First-principles data

[r²SCAN] Th4NbMoC4 (Cm): magnetization M = 0.00 μB/atom